Calculated properties

We ran PBE on a neutral As vacancy defect in CuPt-type GaAs0.5Sb0.5 (28 atoms/cell) and found that its density of states within about 0.4 eV of the Fermi level is 0.254 states/eV per atom.
We ran LDA on tantalum niobium carbide (Ta2NbC3) (Fmmm, no. 69) and found that its density of states within about 0.4 eV of the Fermi level is 0.313 states/eV per atom.
We ran PBEsol on a neutral O vacancy defect in spinel CoV2O4 (28 atoms/cell) (remark: doubtful) and found that its density of states within about 0.4 eV of the Fermi level is 0.812 states/eV per atom, its spin polarisation near the Fermi level is -37.53 % and its largest spin moment on one atom is 2.123 μB.
We ran GFN1-xTB (tight binding) on GeSi14C (P3m1, no. 156) and found that its density of states within about 0.4 eV of the Fermi level is 0.092 states/eV per atom.
When Li2LaAl intermetallic (Fm-3m, no. 225) is calculated with r2SCAN, the density of states within about 0.4 eV of the Fermi level is 0.355 states/eV per atom.
When scandium aluminum arsenide (ScAlAs2) (R-3m, no. 166) is calculated with PBE, the density of states within about 0.4 eV of the Fermi level is 0.226 states/eV per atom.
We ran PBE on a neutral Mo vacancy in NbMo2SnS8 (P-6m2) (36-atom cell) and found that its density of states within about 0.4 eV of the Fermi level is 0.390 states/eV per atom.
When titanium cobalt nickel silicide (TiCo2NiSi2) (Pmc2_1, no. 26) is calculated with WC, the density of states within about 0.4 eV of the Fermi level is 0.675 states/eV per atom.
When substitutional N on the C site in Hf2CO (R-3m, no. 166) (doped with 25% nitrogen) is calculated with LAK, the density of states within about 0.4 eV of the Fermi level is 0.250 states/eV per atom.
We ran r2SCAN on a neutral Ge vacancy defect (site 4 of 9) in ordered Ge0.9Sn0.1 (R3m, no. 160) (30 atoms/cell) and found that its density of states within about 0.4 eV of the Fermi level is 0.213 states/eV per atom.
When a neutral Re vacancy defect (site 1 of 2) in HfRe2 intermetallic (P6_3/mmc, no. 194) (36 atoms/cell) is calculated with r2SCAN, the density of states within about 0.4 eV of the Fermi level is 0.779 states/eV per atom.
We ran PBE on TaNbWP3 (P3m1) and found that its density of states within about 0.4 eV of the Fermi level is 0.344 states/eV per atom.